First-principles data

Compound  Symmetry  System  Functional  Lowest optical phonon at the zone centre (negative if imaginary) [cm⁻¹]
Cs₂SiClBr₅  I4mm, #107  -  r²SCAN  40.64
TaWAl₂  Pm, #6  -  r²SCAN  131.6
SmLa2O4Br  P4/mmm  -  MACE-MPA-0 (machine-learned potential)  23.10
PbCdSn₂Sb₄  I-4, #82  -0.8% (001) biaxial strain  PBEsol  14.86
Li₂ZnSiTe₄  I-42m, #121  -  BLYP+D3(BJ)-ATM  47.71
In4GaAsSb4  R3m  at 1.5 GPa  PET-OMat-S (machine-learned potential)  22.47
RbKMgO2  I4mm  -  MACE-MPA-0 (machine-learned potential)  -31.70
RbCl₂F  P4/mmm, #123  -0.5% strain applied along the [100] axis  LDA  45.70